First-principles data

Compound, Space group, Case, Method, Remark, Result
pristine Rh(111), -, "I atom (in I3Ti; bonded to Ti, and to Rh of the surface) of reacted TiI4 (split into I3Ti (on Rh) and I (on Rh)), surface coverage 1.01 nm⁻²", PBEsol ΔSCF on r²SCAN+rVV10 geometries, not checked against measurements; other products may be lower, "core-level I 3d5/2 binding-energy shift (relative to I bonded to Ti in gaseous titanium tetraiodide, after adding the adsorbate-free surface's work function) -1.37 eV"
gaseous TaF4(NH2), -, name: amidotetrafluorotantalum, binary-encounter-Bethe (BEB) theory on G0W0 levels//ωB97X-D3(BJ), not checked against measurements, total ionisation cross section σ_ion for 100 eV electrons 11.0 Å²; total ionisation cross section σ_ion for 200 eV electrons 9.93 Å²; total ionisation cross section σ_ion for 500 eV electrons 6.46 Å²; total ionisation cross section σ_ion for 1000 eV electrons 4.09 Å²
cubic scandium trialuminide (Al3Sc), Pm-3m, "Cu₃Au-type, simple shear on the (110) plane in the [1-10] direction, other stress components relaxed", RPBE, -, true (Cauchy) shear stress when sheared by 19.2% 8.53 GPa; true (Cauchy) shear stress when sheared by 21% 8.41 GPa; true (Cauchy) shear stress when sheared by 24.5% 7.01 GPa
CH3CHC(a) → CH2CHC(a) + H(a) on the Al-terminated (10-11) face of Ni2Al3, -, -, harmonic transition-state theory on RPBE//rev-vdW-DF2, -, log10 k_f(200 °C) in s⁻¹ 1.7; log10 k_f(300 °C) in s⁻¹ 3.7; log10 k_f(400 °C) in s⁻¹ 5.0; base-10 logarithm of the per-site reverse rate constant in s⁻¹ at 300 °C and unit coverages 3.4
amorphous Al2O3 with 7.2 OH per nm², -, "surface O atom (bonded to 3 Al; accepting an H bond from N; 2.5 Å below the adsorbate-free surface's top heavy atom) beside reacted ZrCp(NMe2)3 (turned into C11H24N3Zr (with H from the slab, on O)), coverage 0.45 per nm²", r²SCAN ΔSCF on r²SCAN+rVV10 geometries, "its lab check passed, but had no case like this; one small patch, and a learned potential made the glass; the surface is metastable, as it has a lower form; other products may be lower", "binding energy E_b of the oxygen 1s level with respect to the vacuum level of the surface without adsorbates (calibrated to one measured line) 535.42 eV; binding energy offset of the oxygen 1s photoemission peak from the substrate's own peak -0.61 eV; O 1s XPS shift due to initial-state effects, measured from the substrate's own peak -0.42 eV; O 1s XPS shift due to final-state effects, measured from the substrate's own peak -0.19 eV"
gaseous CrO(OH), -, name: hydroxooxochromium, G0W0@ωB97X-D3(BJ)//ωB97X-D3(BJ), not checked against measurements, "negative of the energy of occupied level 1 relative to vacuum, counted from the highest, degenerate levels grouped 8.9 eV; negative of the energy of occupied level 2 relative to vacuum, counted from the highest, degenerate levels grouped 10.6 eV; negative of the energy of occupied level 3 relative to vacuum, counted from the highest, degenerate levels grouped 10.6 eV; negative of the energy of occupied level 4 relative to vacuum, counted from the highest, degenerate levels grouped 12.0 eV; negative of the energy of occupied level 5 relative to vacuum, counted from the highest, degenerate levels grouped 12.1 eV; negative of the energy of occupied level 6 relative to vacuum, counted from the highest, degenerate levels grouped 12.3 eV"
Ta(NH3)Cp adsorbed on N-terminated ε-TaN(10-11), -, -, r²SCAN+rVV10//rev-vdW-DF2, the same calculation in rev-vdW-DF2 missed its lab check, "formation energy relative to Ta(s), CH4(g), NH3(g) and H2(g) 3.21 eV"
clean monoclinic HfO2(-111) slab, -, "C atom (in C2F3O2; bonded to 2 O and C) of reacted CF3COOH (split into C2F3O2 (on Hf) and H (on O)), surface coverage 0.76 nm⁻²", r²SCAN ΔSCF on r²SCAN+rVV10 geometries, not checked against measurements; other products may be lower, initial-state C 1s binding energy shift with respect to C bound to 2 O and another C in gaseous CF3COOH -0.05 eV
SiF2* dissociation to SiF* + F* over Si-terminated HfSi(210) (lattice constants b < c < a), -, -, RPBE//rev-vdW-DF2, -, "barrier height from the adsorbed reactant to the transition state 0.23 eV; apparent activation barrier, referenced to the gas-phase reactant -1.12 eV"
beta-Ga2O3, C2/m, "Be on Ga's site next to interstitial H, in its lowest form at each charge", DFT-HSE06, not checked against measurements, (+1/0) defect level above the top of the valence band 0.58 eV; rate of change with pressure of E_T − E_V for the (+1/0) level -13 meV/GPa; rate of change with pressure of E_C − E_T for the (+1/0) level 59 meV/GPa
β-silicon nitride, -, "hydrogen–hydrogen defect pair (H(i)–H(i)), total magnetic moment 0 μB for q = +2 and 1 μB for q = +1", HISS, "one charge is never the lowest (negative U); the pair isn't bound at some charges; one vibration describes it poorly; such barriers missed their lab check, and real ones can be far lower", "height of the crossing point above the initial-state minimum in the configuration coordinate diagram, hole capture at q = +1 0.04 eV"
3C-SiC, F-43m, "interstitial P, charge +1", r²SCAN + T-matrix, not checked against measurements; the defect's scattering is probably a little low; a charged defect's resonance can depend on the cell's size, lowest phonon resonance frequency (sharp or broad resonance) in the scattering phase shifts 5.2 THz
reaction Mo(PhEt)2* → Mo(cyclo[C(CHCH3)CHCHCHCHCH])(PhEt)* + H* on Mo(110) precovered with 0.6 PhEt per nm², -, "1.75 nm² cell, PhEt: ethylbenzene", RPBE//rev-vdW-DF2, "the reactant is unbound in this method, so this means little", barrier height from the adsorbed reactant to the transition state 0.48 eV
CHCCHC* → CCHCC* + H* on Al/Cu-terminated θ-CuAl2(101), -, -, rev-vdW-DF2, -, "transition-state C–H bond length for the bond being broken 1.78 angstrom; magnitude of the imaginary vibrational wavenumber at the saddle point, slab kept rigid 839 cm⁻¹; net Bader charge of the adsorbate at the transition state -3.71 e; zero-point energy correction to the forward activation energy -0.14 eV"
"hydroxylated α-cristobalite SiO2(101) (single silanols, 4.9 OH/nm²)", -, "band of the antisymmetric Mo-Cl stretch of Cl bonded to Mo (the lower in wavenumber of 2 such; one mode per cell) at the reacting site before the step O-MoCl4* + AlEt3 → O-MoEtCl3* + AlEt2Cl (earlier: MoCl5 binds at O-H and loses Cl as HCl), A_cell = 1.6 nm²", r²SCAN+rVV10, "not checked against measurements; less sure, as it couples to atoms that were held", IR band intensity per simulation cell (electric field along the surface normal) 6.4 km/mol
reaction Ti(N(CH3)2)4(g) + 3/2 SiH3Cl(g) → TiSi(s) + 1/2 SiHCl3(g) + 4 CH3NCH2(g) + 4 H2(g), -, -, ωB97M(2) with measured sublimation enthalpies and rev-vdW-DF2's formation energy of the solid, the same calculation in ωB97M-V missed its lab check, ΔH_298K for the reaction 3.96 eV